Calculated properties

formula; symmetry; system; theory; remark; result
methylated amorphous SiO2 (a model of SiOCH), with 2.8 Si-CH3 and 1.4 OH per nm²; -; "reaction Ru(tmm)(CO)3 → Ru(tmm)(CO)2* + CO (Ru(tmm)(CO)3 = tricarbonyl(trimethylenemethane)ruthenium) at a full inhibitor layer of (dimethylamino)dimethyl(octyl)silane (bound by SiMe2(nOct)(NMe2) + H* → SiC10H23* + C2H7N; 0.7 per nm²), 1.45 nm² cell"; rev-vdW-DF2//r2SCAN+rVV10; "not checked against measurements; one patch of a glass that a learned potential made; the slab may have a lower form"; "ETS relative to the separated reactants 1.54 eV; ETS − EIS, with the adsorbed state as initial state (IS) 2.03 eV; ΔETS, inhibited minus uninhibited surface, each at its best site 0.33 eV; E(adsorbed products) − E(separated reactants) 1.23 eV; reaction energy from the separated reactants to the separated products 1.43 eV"
wurtzite AlN; P63mc; B on Al's site next to a vacancy of Al, in its lowest form at each charge; DD-r2SCAN; not checked against measurements; "charge-state -2 relaxation volume, Fermi level pinned to the valence band edge -4.4 Å3; relaxation volume in charge state -2 with the Fermi level at the conduction band minimum -18.5 Å3; dE_f/dε_∥ ((001) biaxial strain, tension positive, charge state -2, EF = E_VBM) -167 meV/%; rate of change of the formation energy with uniaxial-stress tensile strain along [100], q = -2, Fermi energy at the valence band edge, lowest value over orientations -89 meV/%; max. dE_f/dε over orientations (uniaxial stress ∥ [100], tensile ε > 0, q = -2, EF = E_VBM) -38 meV/%"